First-principles data

Q: What does r2SCAN give for tetragonal Hf2Pd9Ag in P4/mmm?
A: The mean Bader charge (Hf) is 1.86 e, the mean Bader charge (Pd) is -0.42 e and the mean Bader charge (Ag) is 0.10 e.

Q: What does GW (G₀W₀@r2SCAN) give for SrCaMgAsP in Cmc21?
A: The theoretical least direct gap is 2.46 eV, the quasiparticle weight at valence top is 0.76, the quasiparticle weight at conduction bottom is 0.79, the theoretical band gap with spin-orbit coupling is 2.22 eV and the theoretical least direct gap with spin-orbit coupling is 2.44 eV.

Q: What does r2SCAN give for triclinic Cu4AgAu7 in P-1?
A: The volume is 15.7 Å³/atom.

Q: What does r2SCAN give for Na6RuF12 in P-1?
A: The nearest neighbours (Ru–F) is 1.87 Å, the nearest neighbours (F–F) is 2.01 Å and the nearest neighbours (Na–F) is 2.15 Å.

Task: estimate the r2SCAN result for rhombohedral ScMgAu4Al2 in R-3m (remark: metallic, and in good metals electrons carry most of the heat).
Answer: bulk over shear modulus 4.32, longitudinal sound speed 3.76 km/s, transverse sound speed 1.58 km/s, mean sound speed 1.79 km/s, Debye temperature 207 K and minimum lattice thermal conductivity 0.58 W/(m K)

Task: estimate the r2SCAN result for monoclinic NaCu2F6 in C2/m.
Answer: effective density of valence states at 300 K 1.3e+21 per cm³, distance to the next valence band of its spin 1.68 eV and distance to the valence top of the other spin 1.28 eV

Q: What does r2SCAN+rVV10 give for monoclinic RbNaPuS3 in P21/m?
A: The other spins edge below the valence band top is 0.59 eV and the other spins edge above the conduction band bottom is 1.29 eV.

Q: What does r2SCAN give for Ag2RuF8 in C2/m?
A: The states at the Fermi level per eV per atom of its element (Ag 4d) is 0.35, the states at the Fermi level per eV per atom of its element (Ru 4d) is 0.018 and the states at the Fermi level per eV per atom of its element (F 2p) is 0.040.